Calculated properties

compound	space group	case	method	remark	result
WN	Pm-3m	interstitial F, most stable site, F takes a site of N and pushes that atom out, F next to 4 W and 1 N, host N displaced off the lattice sites, F taken from HF with release of H2	r²SCAN+rVV10 on rescaled r²SCAN geometries	not checked against measurements; the lowest interstitial has a host atom off its site, which may take a high barrier to reach; in the undisturbed crystal it would dissolve less, bind to vacancies much more strongly and perhaps move faster	solution energy without ZPE correction 1.56 eV; dissolution energy with r2SCAN zero-point correction 1.51 eV
α-As2Te3	C2/m	Ge on As's site, on the 4i site with 6 Te neighbours at a mean 2.87 Å	r²SCAN+rVV10 with HSE06 band edges	spin-orbit coupling matters here, and is left out; this method missed its lab check	transition level ε(-1/+1) measured from the VBM 0.12 eV; transition level ε(-1/+1) measured down from the CBM 0.64 eV
SiF4 adsorbed on bare MgO(100)	-	coverage 0.71 per nm², intact	rev-vdW-DF2//r²SCAN+rVV10	not checked against measurements	adsorption energy (negative if bound) -1.49 eV
clean Ru(0001)	-	tetrakis(dimethylamido)hafnium adsorbed on a full inhibitor layer of 2,2,6,6-tetramethyl-3,5-heptanedione (enol) (bound by Hthd → C11H19O2* + ½ H2; 1.9 per nm²), lateral cell area: 1.57 nm²	rev-vdW-DF2//r²SCAN+rVV10	not checked against measurements	molecular ΔE$_{ads}$ (negative for binding) -0.56 eV
wurtzite AlN with Y on 4.17% of the cation sites	-	stress-free, one quasi-random Al46Y2N48 cell, single domain	r²SCAN+rVV10	not checked against measurements	elastic stiffness constant C$_{11}$ 381 GPa; elastic stiffness constant C$_{12}$ 140 GPa; elastic stiffness constant C$_{13}$ 112 GPa; elastic stiffness constant C$_{33}$ 355 GPa; elastic stiffness constant C$_{44}$ 114 GPa
otherwise clean Ge(001)-2×1 with in-plane strain ε∥ = −3.0%	-	reaction SiH2* → SiH* + H* (decomposition of an adsorbed fragment; the group's H moves to a surface Ge atom that is two bonds from its site) bridging the two atoms of one dimer (Ge and Ge), 2.41 nm² slab cell	HSE06-D3(BJ)//r²SCAN+rVV10	not checked against measurements; the surface rearranged as it relaxed	ΔE$_{rxn}$ 0.51 eV
alpha-quartz SiO$_{2}$	-	substitutional boron on the silicon site adjacent to substitutional nitrogen on the oxygen site, charge +1, spin 1/2, about C1 symmetry, nucleus: Si with 3 O at 1.59 to 1.60 Å and 1 N at 1.89 Å, 1.89 Å from the atom with the most spin	hybrid DFT (HSE06)	the isotropic part lacks core polarization	weakest principal silicon-29 hyperfine coupling 24.3 MHz; intermediate-magnitude principal value of the ²⁹Si hyperfine tensor 25.6 MHz; largest-magnitude principal value of the ²⁹Si hyperfine tensor 27.0 MHz
individual Au atom on an uncovered TaC(100) substrate	-	no chemical reaction with the support	r²SCAN+rVV10	this method missed its lab check	energy required to remove the adatom from the surface to vacuum as a free atom 2.91 eV
amorphous ZrO2 between TiN(001) electrodes	-	model's 5 Zr atoms bonded to eight O in the amorphous ZrO2 in a stack	PBEsol on r²SCAN geometries	atoms' shifts narrowly missed their lab check; one small model of the interface; the stack has a lower, rebuilt form; the shift's zero is unsure by a few tenths of an eV	avg. initial-state Zr 3d BE shift vs. the mean BE in a-ZrO$_{2}$, 3–5.5 Å from the metal 0.05 eV; lower end of the range of initial-state Zr 3d XPS shifts relative to the mean line 3 to 5.5 Å away from the metal in amorphous ZrO$_{2}$ -0.51 eV; highest initial-state Zr 3d chemical shift referenced to the mean peak position in amorphous ZrO$_{2}$ between 3 and 5.5 Å from the metal 0.47 eV
gaseous NbMe3	-	name: trimethylniobium	ωB97X-D3(BJ)	-	length of the shortest bond between central Nb and ligand C 2.152 angstrom; maximum centre-to-ligand Nb–C distance 2.163 angstrom; smallest carbon–niobium–carbon angle 116 deg; maximum C–Nb–C valence angle 125 deg
ZnF/Ir(111) adsorption system	-	-	optB88-vdW//rev-vdW-DF2	the same calculation in rev-vdW-DF2 missed its lab check	formation energy, ΔE$_{form}$, using solid Zn, HF gas and H$_{2}$ gas as references -1.19 eV
aluminum interstitial in amorphous hydrogenated silicon, 10 at.% hydrogen	-	electron chemical potential at midgap	r²SCAN+rVV10 on r²SCAN geometries	not checked against measurements; a learned potential made the glass; the cell was lower at charge 0, which isn't counted	q of the most stable charge state 1 e
a-HfO$_{2}$/a-SiO$_{2}$ stack	-	Hf atom (bonded to 6 O at 1.97 to 2.73 Å; 2.1 Å from the defect's centre; 4.8 Å into the amorphous HfO2 from the interface) at an O vacancy (charge +1; spin moment 1 μB; 5.5 Å into the amorphous HfO2 from the interface) in a stack	HSE06 ΔSCF	atoms' shifts narrowly missed their lab check; one small model of the interface; the mean of any spin-split line; the frozen core made Hf's shifts 21% too large in test molecules	hafnium 4f binding energy minus its average over the interior of the amorphous HfO$_{2}$ lacking the defect -0.65 eV
Si(OH)$_{3}$-OC$_{2}$H$_{5}$ in an aqueous medium	-	bond at the dash intact, prior to any attack	ωB97M-V/SMD//B3LYP-D4	-	WBI(Si–O_leaving) 0.74; IAO charge on the central Si atom 1.95 e; leaving-oxygen IAO charge -0.77 e; orbital energy of the HOMO -10.734 eV; E$_{LUMO}$ (possibly a diffuse state) 0.693 eV
the reaction C2H6* → 2 CH3* on Mo(111)	-	-	rev-vdW-DF2	this method missed its lab check	activation energy from the adsorbed reactant 1.86 eV; E$_{a}$,app (from the gas-phase reactant) 1.56 eV
reaction Al(CH3CH(CH2)CH3)2(EtCp)* → Al(CH3CH(CH2)CH3)2* + (EtCp)* on Al-terminated RuAl(100)	-	-	harmonic transition-state theory on r²SCAN+rVV10//rev-vdW-DF2	the same calculation in rev-vdW-DF2 missed its lab check on barriers; no saddle, and the path may rise further	200 °C forward rate constant, log10(k/s⁻¹) 11.1; 300 °C forward rate constant, log10(k/s⁻¹) 11.3; 400 °C forward rate constant, log10(k/s⁻¹) 11.4; base-10 logarithm of the per-site reverse rate constant in s⁻¹ at 300 °C and unit coverages 10.7; log10 of the fraction of gas-phase collisions with the surface that lead to reaction at 300 °C 0.0
diamond cubic Si	-	aluminum substitutional adjacent to a boron substitutional, charge -1, spin 1/2, about C3v symmetry, nucleus: Si with 4 Si at 2.36 to 2.37 Å, 6.44 Å from the atom with the most spin, mean of 3 alike	hybrid DFT (HSE06)	probably depends on the cell's size; the isotropic part lacks core polarization	²⁹Si isotropic hf coupling (A$_{xx}$ + A$_{yy}$ + A$_{zz}$)/3 -2.46 MHz; anisotropic HF interaction constant b for ²⁹Si (defined by A∥ = a + 2b) -1.81 MHz
reduced-density amorphous InGaZnO$_{4}$ (ρ = 4.75 g cm⁻³)	-	O atom (neighbours Ga at 1.92 Å (which has 4 O), In at 2.16 Å (5 O), In at 2.26 Å (5 O), In at 2.49 Å (5 O); 2.73 Å from the defect) at an O vacancy holding one H (charge +1; as H on metal; the missing O was bonded to 2 In, 1 Ga and 1 Zn; nearest metals Ga at 2.0 Å, In at 2.0 Å, In at 2.5 Å, Zn at 2.8 Å and Zn at 3.5 Å)	HSE06 on r²SCAN geometries	such values missed their lab check; a learned potential made the glass	¹⁷O NMR quadrupolar coupling parameter C_Q 2.80 MHz; η (EFG) 0.70
clean Cu(111)	-	reaction [C5H7O2]* + Hf(NMe2)4 → NMe2* + [C5H7O2]Hf(NMe2)3* (Hf(NMe2)4 = tetrakis(dimethylamido)hafnium) at a full inhibitor layer of acetylacetone (enol) (bound by Hacac → C5H7O2* + ½ H2; 2.7 per nm²), less one molecule per cell,, 1.48 nm² supercell, gas pressure 10 Pa	transition-state theory on rev-vdW-DF2//r²SCAN+rVV10	not checked against measurements; a product has no bond to the surface, and might desorb; from a constrained structure, not a true saddle; the product can fall back, so it assumes a further step that takes 1 s; with estimated vibrations	base-10 logarithm of the per-site net rate in s⁻¹ at 150 °C, assuming no competing reactions 0.4; base-10 logarithm of the per-site net rate in s⁻¹ at 250 °C, assuming no competing reactions -3.2; base-10 logarithm of the per-site net rate in s⁻¹ at 350 °C, assuming no competing reactions -5.7
C penetration TS at NiSi$_{2}$(111) (Si-terminated)	-	between the most favorable on-surface site and the most favorable site in the first 2.58 Å below the surface, 2.0 C atoms/nm²	rev-vdW-DF2	-	lower of the two C vibrational frequencies perpendicular to the path (host atoms fixed) 434 1/cm; C vibrational frequency (higher of two transverse modes, frozen lattice) 689 1/cm
wurtzite Al$_{0.67}$Sc$_{0.33}$N(0001) thin-film capacitor with its top and bottom V(001) electrodes shorted together	-	8 cation planes thick, ordered alloy with zigzag chains of the rarer cation, bcc V strained to fit the film, single domain	r²SCAN+rVV10	the same calculation in HSE06 missed its lab check; the electrode is strained by up to 5.4%; an interface reacted; a band edge is near the Fermi level in r2SCAN+rVV10, so carriers may spill into the film	electron barrier Φ$_{e}$ at the interface with negative bound polarization charge 1.03 eV; n-type SBH (polarization into the interface) 0.22 eV; hole SBH at the interface on the tail side of the polarization vector 2.08 eV; Φ$_{p}$ (P pointing toward the interface) 2.90 eV
Pca2_1 HfO$_{2}$ (001) slab in vacuum (6 cation layers)	-	polar c axis, +3% in-plane biaxial strain, 1 OH⁻ on the P+ face and 1 H⁺ on the P− face per 28 Å²	HSE06 on r²SCAN+rVV10 geometries	not checked against measurements; sensitive to the arrangement of H; the k-mesh can miss a band edge	ionisation energy E$_{I}$ on the P+ side 7.59 eV; IE of the P⁻ face 6.99 eV; EA (positive polar face) 2.61 eV; electron affinity E$_{vac}$ − E$_{C}$ on the side with negative bound polarization charge 2.01 eV; calculated E$_{g}$ (counting any surface states) 4.98 eV
two-atom system of uncharged Ne and Cr in free space	-	b = 0 trajectory on the lowest electronic state found, as a function of relative translational energy	scalar-relativistic LDA	not checked against measurements	closest-approach distance at 1 eV 1.865 angstrom; closest-approach distance at 3 eV 1.596 angstrom; closest-approach distance at 10 eV 1.320 angstrom; closest-approach distance at 30 eV 1.090 angstrom; closest-approach distance at 100 eV 0.807 angstrom; closest-approach distance at 300 eV 0.584 angstrom
near-interface Si dangling bond with three Si back-bonds at HfO$_{2}$/Si(001)	-	0.6 Å into the Si from interface 1, the upper (001) face of Si against HfO2, total charge 0, reaction: among the atoms of Si• + HF, a step that breaks Si-Si, Hf-F and O-H and forms Si-F, Si-H and O-Hf	RPBE	one path at one site in one model; an end point may not be fully relaxed; not checked against measurements	E$_{IS}$ relative to neutral DB + HF(g) -0.21 eV; ΔE(∞), reactants and products each at infinite separation 0.95 eV
isolated slab with 5 metal-atom layers built from bulk P42/nmc ZrO$_{2}$ in the (101) orientation	-	indexing cell 3.6 Å × 3.6 Å × 5.2 Å, H$_{2}$O uptake of 6 per 45 Å² per side	r²SCAN+rVV10	not checked against measurements	average bond length of surface OH bridging 3 metal atoms 2.36 angstrom; average q$_{Bader}$ of surface OH bound to 3 cations -0.72 e; mean Bader charge of surface H$_{2}$O species with no bonded cation neighbors 0.00 e; ⟨M–H$_{2}$O⟩ bond length for surface H$_{2}$O on 1 metal center 2.52 angstrom; average Bader charge per surface H$_{2}$O with 1 cation neighbor -0.02 e
FeSi-type RuSi	P213	Sb on Si's site	DD-RSH-CAM	this charge state isn't settled	Sb–Ru nearest-neighbour bond length for charge -1 2.50 angstrom; off-center distance of the Sb dopant, charge state -1 0.02 angstrom
monoclinic Ga$_{2}$O$_{3}$	-	interstitial cobalt	DD-RSH-CAM	a lower state may be missing; less sure for a partly filled d or f shell; an unsure finite-size correction; the carriers may be the host's own; a charge may not be stable; the host's gap may be too wide; this method missed its lab check	transition level ε(+3/+5) measured from the VBM 0.73 eV; transition level ε(+3/+5) measured down from the CBM 5.02 eV
WOCl$_{3}$(ads) on Si-terminated WSi$_{2}$(112), tetragonal phase	-	-	RPBE//rev-vdW-DF2	the same calculation in rev-vdW-DF2 missed its lab check on binding energies; the surface itself rearranges; some starts fell apart, so it may be short-lived	harmonic Gibbs free energy of adsorption at 10 Pa and 200 °C 0.19 eV; harmonic Gibbs free energy of adsorption at 10 Pa and 300 °C 0.51 eV; harmonic Gibbs free energy of adsorption at 10 Pa and 400 °C 0.82 eV
Al-doped polar orthorhombic Hf$_{0.5}$Zr$_{0.5}$O$_{2}$ (Pca2₁) with Al on 6.25% of cation sites and charge-compensating vacancies on 1.56% of O sites	-	(001) film, equibiaxial strain 0%, one SQS realization, cell contents Hf$_{15}$Zr$_{15}$Al$_{2}$O$_{63}$	r²SCAN+rVV10	-	CN_eff(Al) 5.0; average bond length of Al 1.901 angstrom; CN_eff(Hf) 6.6; average bond length of Hf 2.126 angstrom; CN_eff(Zr) 6.5; average bond length of Zr 2.135 angstrom
clean Si-terminated Ge(001)-(2×1)	-	reaction AsH3(g) → AsH2* + H* (dissociative adsorption) at the two atoms of one dimer (bare Si and bare Si), 2.56 nm² slab cell	r²SCAN+rVV10	-	difference in zero-point energy between the transition state and the adsorbed state -0.09 eV; zero-point vibrational energy (ZPVE) correction to the TS energy, relative to the separated reactants -0.02 eV; ZPE contribution to the adsorption energy of the precursor state before reaction 0.07 eV; ΔZPE of reaction (separated reactants → product) 0.07 eV
gaseous [GeEt2]2	-	-	PBE0-D3(BJ)	-	Ge-L bond length (L bound through C) 1.974 angstrom; intrinsic atomic orbital charge on the central Ge 0.38 e; net Bader charge on the Ge center 0.69 e; spacing between the two central atoms 2.293 angstrom
gas-phase dissociative ionization e⁻ + Si(NEt2) → Si + NEt2⁺ (rearranged) + 2 e⁻	-	-	PBE0-D3(BJ)//ωB97X-D3(BJ)	not checked against measurements	minimum energy thermochemically required for the reaction at 0 K 8.98 eV